Computed values

tetragonal Rb2KTcO4 (space group I-4), at p = 10 GPa by r2SCAN → computed band gap 1.3 eV
V3Pb (space group Pm-3n), on the lattice of V3Pt by HISS → computed band gap 0.0 eV [lab value: unstrained V3Pb (A15, Pm-3n): band gap 0 eV (a metal, no gap)]